Calculated properties

- cubic metallic rhodium in #225, adsorbed F* on the (111) facet, unreconstructed, with the B step (close-packed, with a triangular microfacet), on the vicinal (332) surface with terraces 12.3 Å wide, one F per 8.0 Å of step, with F in the terrace's middle, bonded to 2 Rh of the terrace: DFT (PBEsol) height relative to the unrelaxed terrace 1.69 Å, closest F-Rh contact 2.15 Å
- Ru(0001) with 1 ML of H in fcc sites, C atom (in C8H21HfO4; bonded to 2 H, O and C; C-O 1.41 Å, C-C 1.52 Å; one of 3 alike) of reacted Hf(OEt)4 (turned into C8H21HfO4 (with H from the slab, on Ru)), coverage 0.63 per nm²: PBEsol ΔSCF on r2SCAN+rVV10 geometries (remark: its lab check passed, but had no case like this; other products may be lower) C 1s binding energy (referenced to the Fermi level, calibrated to one measured line) 285.97 eV
- chlorine-terminated (101) surface of α-cristobalite SiO$_2$ with 4.9 Cl atoms/nm², surface Si atom (bonded to 3 O, and to O of the adsorbate; 2.4 Å below the adsorbate-free surface's top heavy atom) beside reacted O3 (turned into ClO3 (with Cl from the slab, on Si)), coverage 0.61 per nm²: r2SCAN on r2SCAN+rVV10 geometries (remark: other products may be lower) net Bader charge of the silicon atom in the ground state 3.22 e, atoms-in-molecules (AIM) charge on Si with the core vacancy present and its charge counted 3.47 e
- sapphire (aluminium oxide), pair made of an oxygen-site vacancy and a germanium-on-aluminum substitution, net spin 1 μB at charge 0 and 0 μB at charge -1: DD-r2SCAN (remark: such values missed their lab check) reorganisation energy λ for q = 0, starting at the q = -1 equilibrium geometry 1.35 eV, Huang–Rhys factor for lattice relaxation after the charge-state change -1 → 0, evaluated in charge state 0 24, accepting-mode phonon energy ħΩ for charge state 0, along the 0/-1 configuration coordinate 48 meV, reorganisation energy λ for q = -1, starting at the q = 0 equilibrium geometry 1.40 eV, Huang–Rhys factor for lattice relaxation after the charge-state change 0 → -1, evaluated in charge state -1 24, accepting-mode phonon energy ħΩ for charge state -1, along the 0/-1 configuration coordinate 50 meV
- hexagonal La2O3 in P-3m1, F on O's site next to a vacancy of O, charge -2, spin 3/2, on the O site with 6 La at a mean 2.73 Å and the O site with 4 La at a mean 2.39 Å, about Cs symmetry, nucleus: O with 4 La at 2.35 to 2.46 Å, 5.98 Å from the atom with the most spin: hybrid DFT (HSE06) (remark: the ground state is unsure) p-projected spin magnetization within the atom's PAW sphere 0.003 electrons
- the reaction CH3N(C)CHCH(O)N(CH2)CH3* → CH3N(C)CHCH(O)N(CH)CH3* + H* on Co(0001): optB88-vdW//rev-vdW-DF2 (remark: the same calculation in rev-vdW-DF2 missed its lab check) forward activation barrier from the adsorbed reactant 0.76 eV
- La/Al co-doped BaTiO$_3$ perovskite (1 La replacing Ba and 1 Al replacing Ti per 8 f.u.), one quasi-random cell, stress-free: DFT-LDA (remark: not checked against measurements) energy with respect to 0.875 BaTiO$_3$ + 0.125 LaAlO$_3$ in their perovskite phases 68.2 meV per formula unit
- Sn at the Σ19 (116)[1-10] symmetric tilt grain boundary in bcc Mo, 1.63 solute atoms per nm²: RPBE (remark: the same calculation in r2SCAN missed its lab check) solute segregation energy from its most stable site in bulk Mo to the most favourable segregation site (negative for exothermic segregation) -1.16 eV
- gallium monoarsenide, pair made of a tellurium-on-arsenic substitution and an arsenic-on-gallium antisite defect, charge +1, atom: Te with 3 Ga at 2.64 Å, part of the defect: PBEsol ΔSCF on r2SCAN geometries (remark: such values missed their lab check, which had only other elements; one k-point can split like atoms by about 0.3 eV) Te 3d core-level shift with respect to Te_As in the +1 charge state -0.49 eV
- θ-TaN(0001), with a full layer of NH in the places of the next N, reaction N-Ta(NMe2)4* + H → N-Ta(NMe2)3(NMeCH2)* + H2 (hydrogen abstraction by a radical; following N-H* + Ta(NMe2)5 → N-Ta(NMe2)4* + HNMe2; the grafted Ta is bonded to one N of the surface), 0.89 nm² cell: r2SCAN+rVV10 (remark: not checked against measurements) activation barrier from the adsorbed state 0.01 eV
- the reaction Mo((CH3)3CN)2(N(CH3)2)2* → Mo(CH3C(CH2)(CH3)N)((CH3)3CN)(N(CH3)2)2* + H* on Si-terminated tetragonal MoSi2(112) precovered with 19.4 Mo per nm², 1.65 nm² cell: rev-vdW-DF2 carbon-hydrogen distance in the activated complex (bond being broken) 1.54 Å, abs(ν$_{imag}$) at the TS, rigid slab 1132 1/cm, net Bader charge of the adsorbate at the transition state -1.98 e, zero-point energy contribution to the forward activation barrier -0.17 eV
- ZrSiO4 in I41/amd, interstitial Mg, with the pure elements as reservoirs: rev-vdW-DF2 with HSE06 band edges (remark: a lower state may be missing; not checked against measurements) energy of defect formation with the Fermi level at the gap centre -0.25 eV, thermodynamically stable charge state at E$_F$ = E$_{VBM}$ + E$_g$/2 2 e
- excess In atom in non-crystalline Ta$_{50}$N$_{32}$O$_{18}$, relaxed from the largest voids, mean over sites: PBEsol on r2SCAN geometries (remark: not checked against measurements; a learned potential made the glass) incorporation energy with respect to bulk In 1.61 eV
- a-Al$_2$O$_3$/($\bar{2}$01) β-Ga$_2$O$_3$ heterostructure, O vacancy (charge +2; 2.6 Å into the amorphous Al2O3 from the interface; nearest its centre are Al at 1.7 Å, O at 1.8 Å and O at 2.0 Å) in a stack: PBEsol on HSE06 geometries (remark: atoms' shifts narrowly missed their lab check; one small model of the interface; the glass has partly ordered; includes a wider rearrangement of the stack) initial-state Al 2p binding energy shift due to the defect, for a single atom 1.7 Å from the defect centre 1.06 eV, initial-state O 1s binding energy shift due to the defect, for a single atom 1.8 Å from the defect centre 0.15 eV, initial-state O 1s binding energy shift due to the defect, for a single atom 2.0 Å from the defect centre 1.30 eV, initial-state Al 2p binding energy shift due to the defect, for a single atom 2.2 Å from the defect centre 0.62 eV, initial-state Al 2p binding energy shift due to the defect, for a single atom 2.4 Å from the defect centre 0.96 eV, initial-state O 1s binding energy shift due to the defect, for a single atom 2.5 Å from the defect centre 0.88 eV
- tetragonal niobium trialuminide in #139, tantalum-on-niobium substitution: RPBE on r2SCAN geometries (remark: not checked against measurements) heat of solution of tantalum (references: bulk Ta and bulk Nb) 0.42 eV
- SiH2I2 adsorbed on Si-terminated IrSi(011) (axes b < a < c) precovered with 4.4 PF3 per nm², 1.57 nm² cell: rev-vdW-DF2 Bader charge on the adsorbate (net) 0.06 e, change in surface work function after adsorption -0.08 eV, highest harmonic wavenumber of the adsorbate 2197 1/cm
- hydroxylated monoclinic ZrO2(-111), with 4.5 bridging OH per nm², Zr atom (in C4H11N2Zr; bonded to 2 N and C, and to 2 O of the surface) of the adsorbed product of the step O-Zr(NMe2)3* → O-Zr(NMe2)(NMeCH2)* + HNMe2 (earlier: Zr(NMe2)4 binds at O-H and loses NMe2 as HNMe2), coverage 0.75 per nm²: HSE06 ΔSCF on r2SCAN+rVV10 geometries (remark: its lab check passed, but had no case like this; its calibration, in a metal, may not carry over; the product may have lower forms; less sure for a transition metal in a compound) Zr 3d5/2 core ionization energy (relative to the vacuum level of the surface with no adsorbate, calibrated using one experimental peak) 184.97 eV
- trigonal Ni$_2$Al$_3$ in #164, bound N–vacancy pair, with the vacancy on the Al site,, the lowest of the inequivalent Al sites: RPBE on rescaled r2SCAN geometries (remark: not checked against measurements; the lowest interstitial has a host atom off its site, which may take a high barrier to reach; in the undisturbed crystal it would dissolve less, bind to vacancies more strongly and perhaps move faster; includes the vacancy's move to another kind of site) common logarithm of the vacancy content per matrix atom that puts half of the N in N–vacancy complexes at 100 °C -10.5, common logarithm of the vacancy content per matrix atom that puts half of the N in N–vacancy complexes at 400 °C -5.7, common logarithm of the vacancy content per matrix atom that puts half of the N in N–vacancy complexes at 800 °C -3.4
- reconstructed clean monoclinic HfO$_2$(001) after O → 2 F replacement at a density of 5.7 per nm², recoil ejection of HfF from the surface, kick along the outward normal to the group HfF as a whole, which has 3 Hf-O and 3 Hf-F bonds to the surface and whose Hf lies 1.69 Å below the highest atom, 1.06 nm² cell at 0 K, one trajectory after a recoil of 12.41 eV, the departing fragment being the kicked atoms with any ligands that hung on them, less any that have broken away: r2SCAN molecular dynamics (remark: may be off, as the trajectory didn't conserve energy well) sphere-integrated spin magnetization of the escaping fragment at 15.74 fs 0.00 Bohr magnetons, sphere-integrated spin magnetization of the escaping fragment at 32.63 fs 0.00 Bohr magnetons, sphere-integrated spin magnetization of the escaping fragment at 49.09 fs 0.00 Bohr magnetons, sphere-integrated spin magnetization of the escaping fragment at 69.67 fs 0.00 Bohr magnetons, sphere-integrated spin magnetization of the escaping fragment at 99.67 fs 0.00 Bohr magnetons, sphere-integrated spin magnetization of the escaping fragment at 138.33 fs 0.00 Bohr magnetons
- a-InZnO (In:Zn = 1:2), O atom (bonded to 2 In and 2 Zn; 3.16 Å from the defect) at interstitial H (charge -1; as a hydroxyl; nearest metals Zn at 2.5 Å, Zn at 2.6 Å, Zn at 2.7 Å, Zn at 2.8 Å and Zn at 2.9 Å): DFT (r2SCAN) (remark: such values missed their lab check; a learned potential made the glass; it may ionize in a larger cell; metals trap two of the electrons, and in HSE06 such forms are almost never as stable as charge +1; includes a lasting rearrangement of the glass; the sign means little, as η is near 1) electric quadrupole coupling constant C_Q of the O-17 nucleus -3.14 MHz, EFG asymmetry parameter η 0.95
- Si0.5Ge0.5(100)-(2×1), with one Cl on each dimer atom, N atom (in C6H16NSi; bonded to 2 C and Si) of reacted SiH3(NiPr2) (split into C6H16ClNSi (with Cl from the slab, with no bond to the surface) and H (on Ge)), coverage 0.82 per nm²: r2SCAN+rVV10 (remark: one random arrangement of the alloy; other products may be lower) d$_{min}$(N–C) 1.47 Å, maximum N–C bond length 1.48 Å, length of the N–Si bond 1.70 Å, vertical distance above the highest heavy atom of the adsorbate-free surface 3.1 Å
- perovskite SrTiO3 with 4 Bi for Sr and 4 Sc for Ti in 8 formula units, one quasi-random cell, stress-free, space group Cc, pseudocubic axes a ≤ b ≤ c: DFT-LDA (remark: not checked against measurements) cell parameter a 3.926 Å, unit-cell dimension b 3.949 Å, lattice parameter c 3.949 Å, volume per formula unit 61.22 Å^3, avg. ∠M–X–M (X = anion linking MX₆ octahedra) 156.7 °, maximum lattice angle deviation from 90° 0.2 °
- zinc monoselenide, titanium-on-zinc substitution, in its lowest form at each charge: hybrid DFT (HSE06) (remark: not checked against measurements) Fermi level above E$_V$ at which the stable charge state changes between +2 and +1, for a hydrostatic volume change of -1.5% 0.293 eV, Fermi level above E$_V$ at which the stable charge state changes between +2 and +1, for a hydrostatic volume change of +1.5% 0.355 eV, (+2/+1) transition level above the valence band maximum under -2% biaxial (001) in-plane strain, for the lowest-energy orientation 0.210 eV, (+2/+1) transition level above the valence band maximum under +2% biaxial (001) in-plane strain, for the lowest-energy orientation 0.250 eV, CTL (+2/+1) from the valence band edge at -1% strain, [110] uniaxial loading, most favourable orientation 0.265 eV, CTL (+2/+1) from the valence band edge at +1% strain, [110] uniaxial loading, most favourable orientation 0.304 eV
- reaction Ir(C2H4)2(acac)* → Ir(CH3C(O)CC(CH3)O)(C2H4)2* + H* on Ir(211) precovered with 2.2 Si per nm², 1.82 nm² cell, acac: acetylacetonate: harmonic transition-state theory on rev-vdW-DF2 (remark: this method missed its lab check on clean surfaces' barriers; an adsorbed state may be short-lived; may be too fast, as any rise to the separated fragments isn't counted) log10 of the forward rate coefficient in s⁻¹ at 200 °C 7.9, log10 of the forward rate coefficient in s⁻¹ at 300 °C 8.8, log10 of the forward rate coefficient in s⁻¹ at 400 °C 9.5
- indium monophosphide, pair made of hydrogen at an interstitial site and an oxygen-on-phosphorus substitution, charge +1, spin 1/2, about C3v symmetry, nucleus: P with 4 In at 2.55 to 2.56 Å, 8.11 Å from the atom with the most spin, mean of 3 alike: r2SCAN on HSE06 geometries (remark: this charge is never the stable one; the isotropic part lacks core polarization) isotropic component of the phosphorus-31 hyperfine tensor 32.8 MHz, axial hyperfine parameter b of phosphorus-31 (with A∥ = a + 2b) 4.98 MHz
- a-GaZnO (Ga:Zn = 1:1), O atom (neighbours Ga at 1.87 Å (which has 5 O), Ga at 1.91 Å (3 O), Zn at 1.98 Å (4 O); 2.33 Å from the defect) at an O vacancy holding one H (charge 0; as H on metal; the missing O was bonded to 2 Ga and 2 Zn; nearest metals Ga at 1.7 Å, Ga at 1.9 Å, Zn at 2.2 Å, Zn at 2.4 Å and Zn at 3.5 Å): LAK on r2SCAN geometries (remark: not checked against measurements; a learned potential made the glass; this form is never the stable one in HSE06) ¹⁷O a$_{iso}$ -43.7 MHz, oxygen-17 principal hyperfine parameter A of smallest magnitude -33.4 MHz, oxygen-17 principal hyperfine parameter A of intermediate magnitude -33.6 MHz, principal value of A(¹⁷O) with the largest magnitude -64.1 MHz
- gaseous RhClF2: ωB97M-V//ωB97X-D3(BJ) lowest-energy spin multiplicity 3
- B3-type ZnO with Co at 4.17% cation-site occupancy, stress-free, one quasi-random Zn46Co2O48 cell: DFT (r2SCAN) (remark: not checked against measurements; a structure has almost no gap, so the k-mesh may be too coarse) energy relative to the wurtzite phase 17.4 meV per formula unit
- first transition state in the aqueous oxidation of the Si-Ge bond of Si(GeH3)2(OH)-GeH3 (a cluster model of SiGe) by H2O2 with HCl, 3 further explicit waters, etchant at 1 mol/L, its parts already together, multistep oxidation; at this point: Si-O forms and H transfer: B3LYP-D4/C-PCM distance between the central Si and the leaving Ge 2.395 Å, imaginary frequency magnitude 363 1/cm, length of the partially formed Si-O bond 1.927 Å, angle between the forming bond and the leaving-group bond 95 °
- YAG (Y3Al5O12) in Ia-3d, interstitial Ar: r2SCAN with HSE06 band edges (remark: the carriers may be the host's own; a lower state may be missing; the guest may have taken a host atom's site) ZPL (e⁻ capture at q = +2) 3.37 eV
- monoclinic gallia, pair made of a titanium-on-gallium substitution and a beryllium-on-gallium substitution, in its lowest form at each charge: DD-r2SCAN (remark: the supercell may bias an open shell's anisotropy; not checked against measurements) gradient of formation energy against tensile biaxial strain, (001) plane, charge +1, p-type limit (E$_F$ at VBM) 132 meV/%, dE_f/dε (uniaxial stress ∥ [100], tensile ε > 0, q = +1, E$_F$ = E$_{VBM}$) 37 meV/%
- diamond cubic Si in Fd-3m, Pt on Si's site next to Te on Si's site, net spin 0 μB at charge +2 and 1 μB at charge +1: HISS (remark: such barriers missed their lab check, and real ones can be far lower) Marcus-theory energy barrier to electron capture, initial charge +2 1.34 eV, classical h⁺ capture barrier (CCD curve crossing, q$_{initial}$ = +1) 0.06 eV, Marcus barrier for valence-band hole capture by the +1 charge state 0.06 eV